Computed values

compound	space group	case	functional	E_surf [J/m^2]
Hf2Si	I4/mcm	(312) surface	r2SCAN meta-GGA	2.34
YSc2O4	Cmcm	(001) surface	r2SCAN meta-GGA	1.39